{"formula": "HgZnSeTe", "sg": "R3m", "xc": "DFT-r2SCAN", "volume [Å^3/atom]": 28.9}
{"formula": "PCl₃ (phosphorus trichloride)", "sg": "P6₃", "xc": "PET-MAD-S 1.6+D3(BJ) (machine-learned potential)", "Voigt–Reuss–Hill shear modulus [GPa]": 3.47, "E_Hill [GPa]": 8.89, "stiffness matrix element C11 [GPa]": 10.57, "stiffness matrix element C12 [GPa]": 4.17, "stiffness matrix element C13 [GPa]": 5.67, "stiffness matrix element C33 [GPa]": 8.99}
{"formula": "InCu₂Rh₃", "sg": "P4/mmm", "case": "on the lattice of Rh3Zn2In", "xc": "HSE12s", "density of states within about 0.2 eV of the Fermi energy [states/eV per atom]": 0.416, "degree of spin polarisation around E_F [%]": -62.23, "largest single-site spin moment (m_max) [μB]": 1.379}
{"formula": "AuSbSn", "sg": "P4/nmm", "xc": "DFT-PBEsol", "lowest ω_opt(Γ) (< 0 if imaginary) [cm^-1]": -42.68}
{"formula": "stannite SnZnAg₂Te₄", "xc": "PET-OMat-S (machine-learned potential)", "stiffness matrix element C44 [GPa]": 19.67, "ν (Hill average)": 0.336, "speed of sound (longitudinal, polycrystalline) [km s⁻¹]": 3.133, "polycrystalline transverse sound velocity [km s⁻¹]": 1.556, "θ_D from the mean sound velocity [K]": 161.9}
{"formula": "VSrO₂", "sg": "R3̄m", "case": "on the lattice of CaVO2", "xc": "DFT-PBEsol", "remark": "without LO-TO splitting", "top zone-centre optical mode [cm^-1]": 497}
{"formula": "AcSr₂NaTe₂Se₂", "sg": "P2/m", "case": "+1% uniaxial strain along [010]", "xc": "MN15-L", "computed lowest direct bandgap [eV]": 1.505}
{"formula": "GaAlCu₄S₆", "sg": "Cm", "xc": "r²SCAN+SOC", "remark": "doubtful: it includes the strain energy of another functional's geometry", "E_form [eV per atom]": -0.69}
{"formula": "SnBr₂ (tin(II) bromide)", "sg": "C2/m", "case": "-0.75% uniaxial strain along [100]", "xc": "DFT (LDA)", "volume [Å^3/atom]": 29.2}
{"formula": "RuAl", "sg": "I41/amd", "xc": "PBEsol+DMFT", "largest persistent d-electron local moment in the paramagnet [μB]": 0.191, "maximum equal-time d-shell moment [μB]": 1.470, "quasiparticle mass renormalization": 1.238}
{"formula": "Sr2AsBr", "sg": "R-3m", "xc": "mBEEF", "E_form [eV per atom]": -1.83}
{"formula": "ZrPdGe2", "sg": "P4/nmm", "case": "on the lattice of ZrAuGe2", "xc": "DFT-PBEsol", "mean NN distance [angstrom]": 2.696, "mean distance between the palladium site and the 8 closest atoms [angstrom]": 2.670}
{"formula": "AgCuMg₆", "sg": "I4/mmm", "xc": "PET-OMat-S (machine-learned potential)", "K_0 [GPa]": 44}
{"formula": "CaEu₄Ba", "sg": "P4/mmm", "xc": "SevenNet-l3i5 (machine-learned potential)", "volume [Å^3/atom]": 46.9}
{"formula": "Mg2Sn3S3Se2", "sg": "R-3m", "xc": "DFT-HSE06", "E_form [eV per atom]": -0.76}
{"formula": "AlInSb₂", "sg": "P4̄m2", "xc": "HISS+SOC", "computed band gap E_g [eV]": 1.35}